DFT results

Calculations on HfNiAl [Pnma] with DFT (r2SCAN) yield a volume of 16 Å^3/atom.
Calculations on ZrNb2C3 [C2/m] (compare: mixture) with BEEF-vdW yield a BEEF-vdW formation energy of -0.647 eV/atom, a Bayesian error estimate for the energy of formation (BEEF-vdW) of 0.194 eV/atom, an ensemble error estimate for the energy with respect to the mixture of competing phases of 21 meV/atom and a fraction of the ensemble in which it is lower in energy than the mixture of competing phases of 21 %.
With DFT (r2SCAN), we obtain for Mn2FeGa2Al [Pmm2] a maximum on-site magnetic moment of 3.40 μB, a J_s of 0.00 T, an absolute value of the spin polarization at E_F of 0.00 % and an energy advantage of parallel spin alignment over the best alternative arrangement of -81 meV per magnetic atom.
With hybrid DFT (HSE06), we obtain for Ga2V4O9 [P-3c1] a computed electronic band gap of 2.4 eV.
Calculations on a neutral oxygen-site vacancy in Sc2HfSiO4(AsO4)2 [Imma] (O-rich) with DFT (r2SCAN) yield a formation energy of 2.0 eV.
With DFT (r2SCAN), we obtain for Pt3In3Ge4 [Im-3m] a formation energy per atom of -0.4 eV/atom.
With DFT (r2SCAN), we obtain for the (20-23) surface of Mo2Tc2C3 [P-6m2] an E_surf of 3.4 J m-2.
With DFT (r2SCAN), we obtain for Pd5Cd [Cmmm] a volume of 16 Å^3/atom.
Calculations on LiCa2Os3 [P63/mmc] with DFT (LDA) yield a B_0 of 138 GPa.
With DFT (r2SCAN), we obtain for Mn3Sb [P63/mmc] a maximum on-site magnetic moment of 3.79 μB, a J_s of 0.00 T, an absolute value of the spin polarization at E_F of 0.00 % and an energy advantage of parallel spin alignment over the best alternative arrangement of -25 meV per magnetic atom.
With r²SCANh, we obtain for Sr2SnGe3(PO4)6 [Cc] a magnetic moment per atom of 0.0 μB/atom.
With r²SCAN+rVV10, we obtain for Rh2SnSb2 [P63/mmc] a calculated density of 9.19 g/cm^3, a ΔE vs. competing phases of 140 meV/atom, a cohesive energy E_c of 4.53 eV/atom and a total DOS at the Fermi energy of 0.37 per eV per atom.
Calculations on Ge15P8Te4 [Pm-3n] with DFT-PBEsol yield a formation energy per atom of 0.0 eV/atom.
With DFT (r2SCAN), we obtain for the (110) surface of magnesium indium oxide (MgIn2O4) [Imma] an E_surf of 1.4 J m-2.
Calculations on LiMo10N12 [P-31m] with DFT (r2SCAN) yield a formation energy per atom of -0.5 eV/atom.
Calculations on Ba2Au2Ge [Cmcm] with DFT (r2SCAN) yield a formation energy per atom of -0.7 eV/atom.